Calculated properties

Compound, System, Method, Remark, Result
bare TiN (100) substrate, "surface Ti atom (bonded to 5 N, and to O of the adsorbate; 0.1 Å below the adsorbate-free surface's top heavy atom; one of 3 alike) beside intact adsorbed tricarbonyl(2,3-dimethylbutadiene)ruthenium, coverage 0.86 per nm²", r2SCAN ΔSCF on r2SCAN+rVV10 geometries, "its lab check passed, but had no case like this", "Ti 2p3/2 core-level shift with respect to the substrate line 0.21 eV; initial-state contribution to the Ti 2p3/2 core-level shift relative to the substrate peak 0.32 eV; Ti 2p3/2 XPS shift due to final-state effects, measured from the substrate's own peak -0.11 eV"
bare C54-TiSi2(001), "surface Ti atom (bonded to 2 H and 7 Si; level with the adsorbate-free surface's top heavy atom) beside intact adsorbed trisilylamine, coverage 0.64 per nm²", PBEsol ΔSCF on r2SCAN+rVV10 geometries, "its lab check passed, but had no case like this; the thin slab distorts; the surface is metastable, as it has a lower form; at best metastable, as a reacted form is lower; a bond of the surface opens", Ti 2p3/2 core-level shift with respect to the substrate line 0.56 eV
bare (110)-oriented surface of rutile-structured TiO2, "surface Ti atom (bonded to 5 O, and to Cl of the adsorbate; 1.4 Å below the adsorbate-free surface's top heavy atom; one of 2 alike) beside the adsorbed product of the step MoO2Cl2 → MoO2Cl* + Cl*, coverage 0.87 per nm²", HSE06 ΔSCF on r2SCAN+rVV10 geometries, "its lab check passed, but had no case like this; the product may have lower forms; less sure, as electrons probably drifted into a level that the hole pulls down; less sure for a transition metal in a compound", Ti 2p3/2 core-level shift with respect to the substrate line 0.11 eV
bare (100)-oriented silicon surface with asymmetric dimers in a primitive (2×2) pattern, "Ti atom (bonded to 4 O, and to 2 Si of the surface) of intact adsorbed Ti(OMe)4, coverage 0.85 per nm²", r2SCAN ΔSCF on r2SCAN+rVV10 geometries, "not checked against measurements; less sure, as electrons probably drifted into a level that the hole pulls down; less sure for a transition metal in a compound", core-level Ti 2p3/2 binding-energy shift (relative to Ti bonded to 4 O in gaseous Ti(OMe)4) -0.80 eV; final-state (screening) part of the Ti 2p3/2 shift (relative to Ti bonded to 4 O in gaseous Ti(OMe)4) -3.22 eV